Calculated properties

* ZrSn3S8, sheet, under an in-plane biaxial strain of -2.4%: rSCAN me* 0.34 m0
* Sc4GaAl3N8 in Pm, +2% uniaxial strain along [100]: mBJ (remark: doubtful) me* 0.42 m0
* Mo2SSe2Te in P3m1, trigonal, -1.5% biaxial strain parallel to (0001): rSCAN me* 0.53 m0
* Ge2Si3 in Cm, -1% biaxial strain in the (010) plane: PBEsol (remark: doubtful: the gap is so narrow that the bands may be inverted) me* 0.27 m0
* Ba3SrMo4O16 in P1, triclinic, +1.5% biaxial strain parallel to (010): PBEsol (remark: doubtful) me* 2.36 m0
* Ge2ZrHfO6 in Pmm2, orthorhombic: PBEsol me* 0.55 m0
* LaN3O6 in R3m, rhombohedral, -2.4% biaxial strain parallel to (0001): PBEsol (remark: doubtful) me* 3.88 m0
* Pb2InSbO6 in P4/mmm, tetragonal: AM05 me* 0.31 m0
* KAs4O6I in P6/mmm, hexagonal, +1% biaxial strain parallel to (0001): PBEsol me* 0.36 m0
* tetragonal copper(I) tetraiodomercurate(II): PBE me* 0.18 m0
* ScYGaN3 in P3m1: PBEsol me* 0.35 m0
* GeCO4 in C2, monoclinic: PBE me* 0.63 m0
* strontium titanate (SrTiO3) in Amm2, orthorhombic: RPBE me* 0.73 m0; vs measured: SrTiO3 (phase not stated): electron mass = 5 m_e (1.4e+20 carriers per cm³, 0.3 to 4 K, density-of-states, all ellipsoids, n-type, electronic heat capacity)
* Sr2ZnP2 in Ibam, orthorhombic: PBE me* 0.64 m0
* lanthanum scandate (LaScO3) in P3m1, trigonal, fixed LaLuO3 cell: PBEsol me* 1.73 m0
* CaIn2Se4 in I-4, tetragonal: AM05+U me* 0.20 m0
* GaAl5As6 in Pmm2: PBEsol (remark: doubtful) me* 0.33 m0
* lithium scandate (LiScO2) in R-3m, rhombohedral: LAK (remark: doubtful) me* 1.00 m0
* Mg2CdZnO4 in P4mm, tetragonal: PBE+D2 me* 0.25 m0
* HgZn3S4 in P3m1, trigonal, -0.75% biaxial strain parallel to (0001): LDA me* 0.10 m0
* cubic perovskite strontium stannate: revPBE me* 0.13 m0
* Al2YN3 in Immm: PBE me* 0.39 m0
* WMo3S4Se4 in P3m1, trigonal, shear strain of +3.6% between the [11-20] and [1-100] directions: PBE+D3(BJ) (remark: doubtful: the gap is so narrow that the bands may be inverted) me* 0.63 m0
* TiSiC2 in Cm, monoclinic, (001) biaxial strain, ε∥ = +1.6%, ε⊥ = 0: r2SCAN (remark: doubtful) me* 0.64 m0
* Mg3Hf2O7 in Cmc21, orthorhombic: r2SCAN me* 0.46 m0
* SnS2 in Fd-3m: PBEsol me* 0.40 m0
* Na4TeO5 in P-1, triclinic, -2.4% biaxial strain parallel to (100): PBE me* 0.44 m0
* thallium bismuth selenide (TlBiSe2) in R-3m, rhombohedral: r2SCAN me* 0.13 m0
* CaTiO2S in P4/mmm, tetragonal: PBE me* 0.46 m0
* SiGeO4 in P1, at 2 GPa: r2SCAN me* 0.57 m0
* MgZnCl4 in C2/m, monoclinic, +1.2% biaxial strain parallel to (100): LDA me* 0.40 m0
* magnesium chloride (MgCl2) in P42/mnm, tetragonal, (001) biaxial strain, ε∥ = +2%, ε⊥ = 0: PBE me* 0.38 m0